Calculations on a neutral vacancy on the O sublattice (site 3 of 5) in triclinic AgCr₂H₄O₁₀Sc in No. 2 (36-atom supercell) with r2SCAN yield a net spin moment of the cell of 2 μB.
Calculations on a neutral vacancy on the Mg sublattice in tetragonal H₄KMgRb in No. 107 (63-atom supercell) with TASK yield a net spin moment of the cell of 2 μB and a largest spin moment on one atom of 0.089 μB.
With TASK, we obtain for a neutral vacancy on the Br sublattice (next to 1 Pt) in tetragonal Br₆Cs₂HgPt in No. 139 (30-atom supercell) a net spin moment of the cell of 1.002 μB and a largest spin moment on one atom of 0.436 μB.
With r2SCAN, we obtain for Fe on the Zn site in anti-bixbyite zinc nitride (1 out of 24) a net spin moment of the cell of 4.074 μB and a largest spin moment on one atom of 3.222 μB.
With HSE06, we obtain for Sr on the Gd site in tetragonal GdRbTe₄ in No. 125 (1 out of 4) (remark: doubtful) a net spin moment of the cell of 21 μB and a largest spin moment on one atom of 6.904 μB.
Calculations on neutral interstitial Cu in monoclinic CuF₆NiSr in No. 5 (27-atom supercell) with r2SCAN yield a net spin moment of the cell of 8 μB and a largest spin moment on one atom of 1.748 μB.
Calculations on Mo on the W site in cubic Mn₄NbW in No. 216 (1 out of 4) with LDA (remark: doubtful) yield a net spin moment of the cell of 0.034 μB.
Calculations on Ta on the Ge site in chalcopyrite magnesium germanium arsenide (1 out of 8) with AK13 yield a net spin moment of the cell of 1 μB and a largest spin moment on one atom of 0.772 μB.
Calculations on O on the N site (site 2 of 8) in triclinic Mg₃N₈Si₄Zn in No. 1 (6.25% O doping) with mBJ yield a net spin moment of the cell of 1 μB and a largest spin moment on one atom of 0.253 μB.
With HSE06, we obtain for a neutral O interstitial in Ni7Zn in Fm-3m (32-atom cell) (remark: doubtful: the cells may be in different spin or electronic states, so their differences needn't come from the stated change) a net spin moment of the cell of 21.35 μB and a largest spin moment on one atom of 0.933 μB.
With PBEsol, we obtain for Be on the Si site (site 2 of 4) in triclinic silica (SiO₂) in No. 1 (1 out of 8) a net spin moment of the cell of 2 μB and a largest spin moment on one atom of 0.436 μB.
With r2SCAN, we obtain for Mn on the Cd site (site 2 of 6) in orthorhombic Cd₈S₇Se in No. 25 (1 out of 16) a net spin moment of the cell of 5 μB and a largest spin moment on one atom of 4.375 μB.